DFT results

[PBE] B27 titanium monosilicide, [100] axis strained uniaxially by +2%: average volume per atom = 15.1 Å3/atom
[r²SCAN+D3(BJ)-ATM] WNbS2Se2 [P3m1] (remark: doubtful: it includes the strain energy of another functional's geometry): ΔE_f = -0.94 eV per atom